{"formula": "Cu2Ni5V", "sg": "I4/mmm, #139", "xc": "LAK", "remark": "doubtful: it includes the strain energy of another functional's geometry", "formation energy [eV per atom]": 0.0}
{"formula": "CuNi6Rh", "sg": "P4/mmm, #123", "xc": "optPBE-vdW", "remark": "doubtful: it includes the strain energy of another functional's geometry", "formation energy [eV per atom]": 0.0}
{"formula": "WTa2Hf3N6", "sg": "P3m1, #156", "xc": "PBEsol", "formation energy [eV per atom]": -1.4}
{"formula": "PdNi2Co3FeMn", "sg": "C2/c, #15", "xc": "PET-OMat-S (machine-learned potential)", "formation energy [eV per atom]": 0.0}